Calculated properties

HSE06 on r2SCAN geometries predicts that one excess Ag atom in hydrogenated a-Si with 10% H (charge state 0, averaged over the lowest-energy site in each cell) (remark: not checked against measurements; a learned potential made the glass; charge or spin leaves the guest in some cells; the glass settled further in some cells) has a solution energy (atomic Ag reference) of -1.82 eV. r2SCAN+rVV10 gives one NO molecule in a-SiCN:H with 39 at.% H (modeled as Si36N22C28H54) (guest in the most stable position of one cell, its centre 2.8 Å from the nearest atom of the empty glass, nearest guest–host pair N–H at 2.51 Å) (remark: not checked against measurements; the glass is a bond-switching model; the search can miss sites where the gas takes an electron or reacts) a solution energy (relative to the free gas, negative if bound) of -0.36 eV and a zero-point energy correction to the solution energy of 0.02 eV. HSE06 on r2SCAN geometries gives an added Zn atom in organosilicate glass (SiCOH), methyl-to-silicon ratio 2:3 (total charge +1, E_F halfway between the band edges, sample mean over cells with the metal at each cell's lowest-energy site) (remark: not checked against measurements; the glass is a bond-switching model) a solution energy (atomic Zn reference) of 1.10 eV. DD-PBE0 on r2SCAN geometries gives an extra Cd atom in organosilicate glass (SiCOH) with CH2 as a quarter of its bridges (total charge +1, E_F halfway between the band edges, sample mean over cells with the metal at each cell's lowest-energy site) (remark: not checked against measurements; the glass is a bond-switching model) a solution energy (atomic Cd reference) of 1.06 eV. RPBE on r2SCAN geometries predicts that substitutional Li on the Ti site (LiTi) in titanium(III) nitride in Fm-3m, #225 (remark: not checked against measurements) has a dissolution energy of Li with elemental bulk Li and Ti as reference states of 1.11 eV. RPBE on r2SCAN geometries gives an extra Na atom in amorphous Ta50C25N25 (relaxed from the largest voids, mean over sites) (remark: not checked against measurements; a learned potential made the glass; the glass settled further at some sites) an incorporation energy with respect to bulk Na of 1.56 eV. RPBE on r2SCAN geometries gives Mn in an interstitial position (Mn(i)) in dititanium nitride in P42/mnm, #136 (remark: not checked against measurements) an E_sol(Mn) vs. bulk Mn of 3.74 eV. optB86b-vdW on r2SCAN geometries predicts that Ta on Ti's site in TiSi2 in Fddd (rich limits set by the pure elements or spontaneous vacancies, ignoring other compounds) (remark: not checked against measurements) has a heat of solution of bulk tantalum at the Ti-rich limit of 0.19 eV and a heat of solution of bulk tantalum at the Si-rich limit of -1.46 eV. rev-vdW-DF2 on r2SCAN+rVV10 geometries gives one CO molecule in Si36O75H6 model of amorphous SiO2 with a 1:6 OH-to-Si ratio (guest in the most stable position of one cell, its centre 3.17 Å from the nearest atom of the empty glass, nearest guest–host pair C–O at 3.15 Å) (remark: not checked against measurements; the glass is a bond-switching model) a solution energy (relative to the free gas, negative if bound) of -0.29 eV. r2SCAN predicts that substitutional Ni on the Zr site (NiZr) in zirconium boride in P6/mmm, #191 (element-rich limits at μ_i = μ_i(pure element) or where a vacancy formation energy reaches zero, other compounds neglected) (remark: not checked against measurements; may not be converged with the cell's size) has a heat of solution of bulk nickel at the Zr-rich limit of 4.60 eV and a heat of solution of bulk nickel at the B-rich limit of 1.40 eV. PBEsol on r2SCAN geometries gives Ru_i in amorphous MgSiO3 (total charge +2, E_F halfway between the band edges, sample mean over cells with the metal at each cell's lowest-energy site) (remark: not checked against measurements; a learned potential made the glass; the glass settled further in some cells) an incorporation energy with respect to bulk Ru of 4.49 eV and a solution energy (atomic Ru reference) of -3.28 eV. r2SCAN+rVV10 gives one H2 molecule in amorphous phase of Si3N4 (guest in the most stable position of one cell, its centre 2.68 Å from the nearest atom of the empty glass, nearest guest–host pair H–N at 2.50 Å) (remark: not checked against measurements; a learned potential made the glass; for the intact gas, which may also react with the glass) a solution energy (relative to the free gas, negative if bound) of 0.01 eV and a zero-point energy correction to the solution energy of 0.13 eV. HSE06 on r2SCAN geometries predicts that an extra In atom in amorphous SiO2 (charge 0, mean over cells' lowest sites) (remark: not checked against measurements; a learned potential made the glass) has a solution energy (atomic In reference) of 0.01 eV. r2SCAN+rVV10 on r2SCAN geometries gives an added Bi atom in organosilicate glass (SiCOH), methyl-to-silicon ratio 2:3 (total charge +2, E_F halfway between the band edges, sample mean over cells with the metal at each cell's lowest-energy site) (remark: not checked against measurements; the glass is a bond-switching model) an incorporation energy with respect to bulk Bi of 4.86 eV and a solution energy (atomic Bi reference) of 2.32 eV. RPBE on r2SCAN geometries predicts that Ru_i in amorphous Mo2C (optimized from starting points in the largest free-volume pockets, avg. over sites) (remark: not checked against measurements; a learned potential made the glass) has an incorporation energy with respect to bulk Ru of 0.88 eV. r2SCAN+rVV10 predicts that one H2 molecule in a-SiBCN containing 8 at.% H (Si28B24N54C8H10 cell) (lowest-energy site in one cell, centered 2.39 Å from the nearest atom of the pristine glass, shortest H–H contact 2.31 Å) (remark: not checked against measurements; the glass is a bond-switching model; for the intact gas, which may also react with the glass) has a solution energy (relative to the free gas, negative if bound) of -0.19 eV and a zero-point energy correction to the solution energy of 0.07 eV. DD-PBE0 on r2SCAN geometries gives an added La atom in organosilicate glass (SiCOH), methyl-to-silicon ratio 2:3 (charge state 0, averaged over the lowest-energy site in each cell) (remark: not checked against measurements; the glass is a bond-switching model) a solution energy (atomic La reference) of -2.42 eV. PBEsol on rescaled r2SCAN geometries predicts that F in an interstitial position (F(i)) in iridium(IV) oxide in P42/mnm, #136 (energetically preferred site, F with 2 Ir and 6 O neighbors, HF as the F source, H2 released) (remark: not checked against measurements) has an E_sol (no ZPE) of 4.64 eV and a solution energy including r2SCAN zero-point energy of 4.60 eV. r2SCAN predicts that one H atom captured by the Ni monovacancy in nickel monoaluminide in Pm-3m, #221 (hydrogen uptake from gaseous H2 at a site bordered by 1 Ni, counting the cost of creating the vacancy by moving one Ni to its elemental phase) (remark: not checked against measurements) has an E_sol (no ZPE) of 1.49 eV and a ZPE-corrected solution energy of 1.54 eV. r2SCAN on r2SCAN+rVV10 geometries gives one H2 molecule in porous organosilicate glass (SiCOH) with two methyl groups to three Si (modelled as Si27C18O45H54) (at one cell's lowest site, centred 3.04 Å from the nearest atom of the undisturbed glass, closest contact H to O 2.78 Å) (remark: not checked against measurements; the glass is a bond-switching model) a solution energy (relative to the free gas, negative if bound) of -0.04 eV. rev-vdW-DF2 on r2SCAN+rVV10 geometries gives one H2O molecule in a-SiCN:H with 21 at.% H (modeled as Si46N32C26H28) (lowest-energy site in one cell, centered 1.9 Å from the nearest atom of the pristine glass, shortest H–H contact 1.59 Å) (remark: not checked against measurements; the glass is a bond-switching model; for the intact gas, which may also react with the glass) a solution energy (relative to the free gas, negative if bound) of -0.50 eV. r2SCAN+rVV10 on r2SCAN geometries gives an extra Al atom in amorphous Si4O5N2 (charge +2, Fermi level at mid-gap, mean over cells' lowest sites) (remark: not checked against measurements; a learned potential made the glass; charge or spin leaves the guest in some cells) an incorporation energy with respect to bulk Al of 2.02 eV and a solution energy (atomic Al reference) of -1.72 eV. r2SCAN gives one B atom captured by the C monovacancy in Ti2AlC in P63/mmc, #194 (B with 6 Ti neighbors, incl. vacancy formation, μ_B from α-B, μ_C from elemental C) (remark: not checked against measurements) an E_sol (no ZPE) of 1.58 eV. RPBE on r2SCAN geometries gives substitutional Zn on the Si site (ZnSi) in moly disilicide in I4/mmm, #139 (remark: not checked against measurements; may not be converged with the cell's size) a dissolution energy of Zn with elemental bulk Zn and Si as reference states of 0.94 eV. PBEsol on r2SCAN geometries gives Al_i in amorphous Ga2O3 (total charge +3, E_F halfway between the band edges, sample mean over cells with the metal at each cell's lowest-energy site) (remark: not checked against measurements; a learned potential made the glass) an incorporation energy with respect to bulk Al of -6.01 eV and a solution energy (atomic Al reference) of -9.81 eV. r2SCAN+rVV10 predicts that one He atom in amorphous InGaZnO4 (at one cell's lowest site, centred 2.2 Å from the nearest atom of the undisturbed glass, closest contact He to O 2.32 Å) (remark: not checked against measurements; a learned potential made the glass) has a solution energy (relative to the free gas, negative if bound) of 0.34 eV and a zero-point energy correction to the solution energy of 0.05 eV. HSE06 on r2SCAN geometries gives an extra Rh atom in hydrogenated amorphous silicon carbide (SiC:H) with 42% H (charge +3, Fermi level at mid-gap, mean over cells' lowest sites) (remark: not checked against measurements; the glass is a bond-switching model) a solution energy (atomic Rh reference) of 0.80 eV. optB86b-vdW on r2SCAN geometries gives Ti in an interstitial position (Ti(i)) in dimolybdenum nitride in I41/amd, #141 (remark: not checked against measurements; the host's order may not be its lowest; the perfect host can distort, which makes this less sure; a lower, rearranged form of the interstitial may be missing) an E_sol(Ti) vs. bulk Ti of 4.39 eV. r2SCAN predicts that Ta on Zr's site in ZrN in Fm-3m (remark: not checked against measurements) has a dissolution energy of Ta with elemental bulk Ta and Zr as reference states of 1.93 eV. RPBE on rescaled r2SCAN geometries gives one B atom captured by the Al monovacancy in cobalt monoaluminide in Pm-3m, #221 (B with 8 Co and 6 Al neighbors, incl. vacancy formation, μ_B from B2H6 with H2 released, μ_Al from pure Al) (remark: not checked against measurements; run without spin, though r2SCAN would give the crystal moments) an E_sol (no ZPE) of 2.17 eV and a solution energy including r2SCAN zero-point energy of 1.78 eV. rev-vdW-DF2 on r2SCAN+rVV10 geometries predicts that one H2O molecule in amorphous Si2N2O (at one cell's lowest site, centred 2.23 Å from the nearest atom of the undisturbed glass, closest contact H to N 1.69 Å) (remark: not checked against measurements; a learned potential made the glass; for the intact gas, which may also react with the glass) has a solution energy (relative to the free gas, negative if bound) of -0.63 eV. r2SCAN on r2SCAN+rVV10 geometries gives one He atom in amorphous phase of SiO2 (guest in the most stable position of one cell, its centre 3.03 Å from the nearest atom of the empty glass, nearest guest–host pair He–O at 3.04 Å) (remark: not checked against measurements; a learned potential made the glass) a solution energy (relative to the free gas, negative if bound) of 0.00 eV.